{"formula": "K2H2Co3V2O10", "sg": "C2/m", "case": "N substituting for O (site 4 of 4), 1 in 20", "xc": "r2SCAN", "density of states within about 0.4 eV of the Fermi energy [states/eV per atom]": 0.131, "electron spin polarization in an energy window around EF [%]": -94.56, "cell spin magnetic moment [μ_B]": 19, "maximum atom-resolved spin moment [μ_B]": 2.734}
{"formula": "Na2LiAu3", "sg": "P63/mmc", "case": "K substituting for Na, 1 in 12", "xc": "r2SCAN+SOC", "density of states within about 0.4 eV of the Fermi energy [states/eV per atom]": 0.248}
{"formula": "SrPdNiZn", "sg": "R3m", "case": "neutral Pd-on-Ni antisite (Pd_Ni), 32 atoms/cell", "xc": "HSE06", "density of states within about 0.4 eV of the Fermi energy [states/eV per atom]": 0.321}
{"formula": "PtAuGa2", "sg": "P-3m1", "case": "neutral Ga vacancy (V_Ga), 36 atoms/cell", "xc": "HISS", "density of states within about 0.4 eV of the Fermi energy [states/eV per atom]": 0.270}